[r²SCAN+rVV10] Cd4Mg2S3Se3 [P3m1], neutral Se-site vacancy (VSe) (next to 3 Cd and 1 Mg), 48-atom simulation cell: calculated maximum gap around the Fermi energy = 1.343 eV, calculated HOMO-LUMO energy gap ΔEHL = 1.343 eV
[r²SCAN] Cd2HgTe3 [Imm2], (010) surface, 13.8 Å film: specific surface energy = 0.3 J m-2
[MS-PBEl] Al2SbZr5 [Fmmm], neutral Al-site vacancy (VAl), 32-atom simulation cell (remark: doubtful: the average over energy may be far from the value at the Fermi level itself, and can even change the other way): density of states within about 0.4 eV of the Fermi energy = 1.026 states/eV per atom
[HSE06+BSE] Ga2O8PV [P-4]: binding energy of the lowest zero-momentum exciton = 2.757 eV, spectral position of the lowest-energy bright exciton = 3.212 eV, n(589 nm) with excitonic effects = 1.688